Calculated properties

amorphous Ta2O5 surface bearing 4.7 OH groups per nm², reaction O-H* + HfCp2Cl2 → O-Hf(C5H5)Cl2* + CpH (HfCp2Cl2 = dichlorobis(cyclopentadienyl)hafnium), 10 Pa gas pressure, 1.27 nm² cell by transition-state theory on HSE06-D3(BJ)//r²SCAN+rVV10 (remark: r2SCAN+rVV10 missed its lab check on sticking probabilities; one patch of a glass that a learned potential made; the slab has a lower form; with estimated vibrations) → log₁₀ of the net reaction rate per surface site (s⁻¹) at 150 °C, side reactions ignored -2.5, log₁₀ of the net reaction rate per surface site (s⁻¹) at 250 °C, side reactions ignored 0.3, log₁₀ of the net reaction rate per surface site (s⁻¹) at 350 °C, side reactions ignored 1.1, log₁₀ of the net reaction rate per surface site (s⁻¹) at 450 °C, side reactions ignored 0.6
pristine TiN(100), reaction Zr(NMe2)4 → C8H23N4Zr* + H* (by C-H scission, on the surface's metal atoms; Zr(NMe2)4 = tetrakis(dimethylamido)zirconium) at a full inhibitor layer of acetic acid (bound by AcOH → C2H3O2* + ½ H2; 5.6 per nm²), 10 Pa gas pressure, 1.78 nm² cell by transition-state theory on optB88-vdW//r²SCAN+rVV10 (remark: not checked against measurements; from a constrained structure, not a true saddle; its electronic state is in doubt; the final products' energy is unknown; with estimated vibrations) → log₁₀ of the net reaction rate per surface site (s⁻¹) at 150 °C, side reactions ignored -34.6, log₁₀ of the net reaction rate per surface site (s⁻¹) at 250 °C, side reactions ignored -29.5, log₁₀ of the net reaction rate per surface site (s⁻¹) at 350 °C, side reactions ignored -26.0
pristine W(110), reaction SiH3(NiPr2) → SiH2(NiPr2)* + H* (SiH3(NiPr2) = (diisopropylamino)silane) at a full inhibitor layer of aniline (bound by aniline → C6H6N* + ½ H2; 2.0 per nm²), less one molecule per cell,, 10 Pa gas pressure, 1.48 nm² cell by transition-state theory on r²SCAN+rVV10 (remark: not checked against measurements; other bonds change too; with estimated vibrations) → log₁₀ of the net reaction rate per surface site (s⁻¹) at 150 °C, side reactions ignored 4.3, log₁₀ of the net reaction rate per surface site (s⁻¹) at 250 °C, side reactions ignored 4.3, log₁₀ of the net reaction rate per surface site (s⁻¹) at 350 °C, side reactions ignored 4.3
Si(110), with one H on each top Si atom, reaction BuSH → SBu* + H* (by S-H scission, opening one of the surface's Si-Si bonds; BuSH = butanethiol), 1.25 nm² cell, gas at 10 Pa by transition-state theory on r²SCAN+rVV10 (remark: this method missed its lab check on sticking probabilities; the product can fall back, so it assumes a further step that takes 1 s) → log₁₀ of the net reaction rate per surface site (s⁻¹) at 150 °C, side reactions ignored -17.1, log₁₀ of the net reaction rate per surface site (s⁻¹) at 250 °C, side reactions ignored -14.0, log₁₀ of the net reaction rate per surface site (s⁻¹) at 350 °C, side reactions ignored -12.1, log₁₀ of the net reaction rate per surface site (s⁻¹) at 450 °C, side reactions ignored -11.9
a-MoO3 with 4.1 OH/nm² (Mo native oxide model), reaction [C4H9S]* + HfCl4 → Cl* + [C4H9S]HfCl3 at a full inhibitor layer of butanethiol (bound by BuSH + OH* → C4H9S* + H2O; 4.1 per nm²), 10 Pa gas pressure, 1.46 nm² cell by transition-state theory on r²SCAN+rVV10 (remark: not checked against measurements; from a constrained structure, not a true saddle; one patch of a glass that a learned potential made; the products lie above the transition state; the separated products may be too high; with estimated vibrations) → log₁₀ of the net reaction rate per surface site (s⁻¹) at 150 °C, side reactions ignored -8.5, log₁₀ of the net reaction rate per surface site (s⁻¹) at 250 °C, side reactions ignored -7.0, log₁₀ of the net reaction rate per surface site (s⁻¹) at 350 °C, side reactions ignored -6.0
pristine Ru(0001), reaction Hf(NMe2)4 → C8H23HfN4* + H* (by C-H scission; Hf(NMe2)4 = tetrakis(dimethylamido)hafnium) at a full inhibitor layer of hexafluoroacetylacetone (enol) (bound by Hhfac → C5HO2F6* + ½ H2; 2.5 per nm²), less one molecule per cell,, 10 Pa gas pressure, 1.57 nm² cell by transition-state theory on r²SCAN+rVV10 (remark: not checked against measurements; assumes that the H is carried off; with estimated vibrations) → log₁₀ of the net reaction rate per surface site (s⁻¹) at 150 °C, side reactions ignored 4.1, log₁₀ of the net reaction rate per surface site (s⁻¹) at 250 °C, side reactions ignored 4.1, log₁₀ of the net reaction rate per surface site (s⁻¹) at 350 °C, side reactions ignored 4.0
amorphous TiO2 surface bearing 4.1 OH groups per nm², reaction O-[C5H13O2Si]* + MoCl5 → O-MoCl4* + [C5H13O2Si]Cl at a full inhibitor layer of trimethoxy(propyl)silane (bound by Si(nPr)(OMe)3 + H* → SiC5H13O2* + CH4O; 2.0 per nm²), 10 Pa gas pressure, 1.46 nm² cell by transition-state theory on optB88-vdW//r²SCAN+rVV10 (remark: not checked against measurements; an unconfirmed saddle; one patch of a glass that a learned potential made; with estimated vibrations) → log₁₀ of the net reaction rate per surface site (s⁻¹) at 250 °C, side reactions ignored -7.9, log₁₀ of the net reaction rate per surface site (s⁻¹) at 400 °C, side reactions ignored -6.5, log₁₀ of the net reaction rate per surface site (s⁻¹) at 550 °C, side reactions ignored -5.6
NiSi(010) (bare, space group Pnma, shortest axis b), reaction [C4H9S]* + HfCl4 → Cl* + [C4H9S]HfCl3* at a full inhibitor layer of butanethiol (bound by BuSH → C4H9S* + H*; 4.4 per nm²), 10 Pa gas pressure, 1.13 nm² cell by transition-state theory on rev-vdW-DF2//r²SCAN+rVV10 (remark: not checked against measurements; other bonds change too; the product can fall back, so it assumes a further step that takes 1 s; the slab has a lower form; with estimated vibrations) → log₁₀ of the net reaction rate per surface site (s⁻¹) at 150 °C, side reactions ignored -6.7, log₁₀ of the net reaction rate per surface site (s⁻¹) at 250 °C, side reactions ignored -7.9, log₁₀ of the net reaction rate per surface site (s⁻¹) at 350 °C, side reactions ignored -8.8
pristine Cu(111), reaction [C6H6N]* + RuCp2 → C5H5* + [C6H6N]Ru(C5H5) (RuCp2 = bis(cyclopentadienyl)ruthenium) at a full inhibitor layer of aniline (bound by aniline → C6H6N* + ½ H2; 5.4 per nm²), 10 Pa gas pressure, 1.48 nm² cell by transition-state theory on r²SCAN+rVV10 (remark: not checked against measurements; a higher saddle may lie on the way; a surface atom is drawn up, over an unknown barrier; an inhibitor lifts off the surface, over an unknown barrier; from a constrained structure, not a true saddle; includes a rearrangement of the surface; the products lie above the transition state; the top may be a constrained point on the way into the layer; with estimated vibrations) → log₁₀ of the net reaction rate per surface site (s⁻¹) at 150 °C, side reactions ignored -40.0, log₁₀ of the net reaction rate per surface site (s⁻¹) at 250 °C, side reactions ignored -32.0, log₁₀ of the net reaction rate per surface site (s⁻¹) at 350 °C, side reactions ignored -26.7
Si3N4 (amorphous, 4.3 F and 4.3 NH per nm² of surface), reaction Mo(CO)6 → MoC6O6* (in which the surface's Si-N bond parts), 10 Pa gas pressure, 1.16 nm² cell by transition-state theory on HSE06-D3(BJ)//r²SCAN+rVV10 (remark: r2SCAN+rVV10 missed its lab check on sticking probabilities; its edge-sharing tetrahedra may be unusually reactive; one patch of a glass that a learned potential made; the slab has a lower form; with estimated vibrations) → log₁₀ of the net reaction rate per surface site (s⁻¹) at 150 °C, side reactions ignored -16.9, log₁₀ of the net reaction rate per surface site (s⁻¹) at 250 °C, side reactions ignored -13.6, log₁₀ of the net reaction rate per surface site (s⁻¹) at 350 °C, side reactions ignored -11.4, log₁₀ of the net reaction rate per surface site (s⁻¹) at 450 °C, side reactions ignored -9.8
pristine Mo(110), reaction SiMe2(NMe2)2 → C6H17N2Si* + H* (by C-H scission; SiMe2(NMe2)2 = bis(dimethylamino)dimethylsilane), 10 Pa gas pressure, 1.12 nm² cell by transition-state theory on optB88-vdW//r²SCAN+rVV10 (remark: r2SCAN+rVV10 missed its lab check on sticking probabilities; assumes that the H is carried off; crowded by its periodic images; with estimated vibrations) → log₁₀ of the net reaction rate per surface site (s⁻¹) at 150 °C, side reactions ignored 4.3, log₁₀ of the net reaction rate per surface site (s⁻¹) at 250 °C, side reactions ignored 4.3, log₁₀ of the net reaction rate per surface site (s⁻¹) at 350 °C, side reactions ignored 4.2, log₁₀ of the net reaction rate per surface site (s⁻¹) at 450 °C, side reactions ignored 4.2
amorphous SiO2 surface bearing 4.1 OH groups per nm², reaction O-H* + RuCp2 → O-Ru(C5H5)* + CpH (RuCp2 = bis(cyclopentadienyl)ruthenium) at a full inhibitor layer of (dimethylamino)trimethylsilane (bound by SiMe3(NMe2) + H* → SiC3H9* + C2H7N; 2.8 per nm²), 10 Pa gas pressure, 1.45 nm² cell by transition-state theory on rev-vdW-DF2//r²SCAN+rVV10 (remark: not checked against measurements; one patch of a glass that a learned potential made; the slab has a lower form; with estimated vibrations) → log₁₀ of the net reaction rate per surface site (s⁻¹) at 150 °C, side reactions ignored -42.7, log₁₀ of the net reaction rate per surface site (s⁻¹) at 250 °C, side reactions ignored -34.7, log₁₀ of the net reaction rate per surface site (s⁻¹) at 350 °C, side reactions ignored -29.2